First-principles data

## Hf₃Sc₃CoSb₂ [P-62m]
SG4 results
lowest optical-branch frequency at the BZ center (negative for an imaginary mode): 84.97 1/cm

## A15 tantalum
DFT (PBEsol) results
bulk modulus B0: 207 GPa
experiment: Ta (bcc, Im-3m): bulk modulus = 196.3 GPa (polycrystal, 298 K)

## La2RuAlO6 [R-3]
MACE-MPA-0 (machine-learned potential) results
bulk modulus B0: 175 GPa

## MnCuZn6 [P4/mmm], +3% biaxial strain in the (001) plane
PBEsol+SOC results
density of electronic states g(E) within roughly 0.2 eV on either side of the Fermi level: 0.328 states/eV per atom
maximum site-projected spin moment: 2.990 Bohr magnetons
largest magnitude of the atomic orbital moment μL: 0.011 Bohr magnetons

## EuPd₅ [P6/mmm], +0.5% biaxial strain in the (0001) plane
PBEsol+SOC results
total magnetic moment per atom: 1.08 μB/atom

## Na4K2I5Cl [C2/m]
AM05 results
harmonic average of the effective mass of holes over crystal directions: 0.997 m0

## KAs₄N₃O₆ [P6/mmm]
MACE-MPA-0 (machine-learned potential) results
remark: doubtful: it includes the strain energy of another functional's geometry
enthalpy of formation: -1.04 eV per atom

## Ru₂CoPt₄Cu [P4/mmm], -1.5% biaxial strain in the (001) plane
rVV10 results
strain-induced change in total energy: 6.609 meV/atom
direction-averaged in-plane stress σip (positive for tension): -5.091 GPa

## NbW6Al [P4/mmm]
OFR2 results
density of electronic states g(E) within roughly 0.2 eV on either side of the Fermi level: 0.750 states/eV per atom

## Cs₂ZnClI₃ [Immm], on the lattice of Cs2CdClI3
DFT (PBEsol) results
harmonic average of the effective mass of holes over crystal directions: 3.539 m0

## FeRu₂Rh [I-4m2]
PBEsol+DMFT results
remark: not the ground state
largest lasting magnetic moment of any d shell in the paramagnetic regime: 1.395 Bohr magnetons
max. instantaneous d moment: 2.256 Bohr magnetons
mass enhancement m*/m: 1.978

## Nb₁₅Sn [Pm-3m]
MACE-MPA-0 (machine-learned potential) results
remark: without LO-TO splitting
maximum zone-center phonon frequency (no LO-TO splitting): 212 1/cm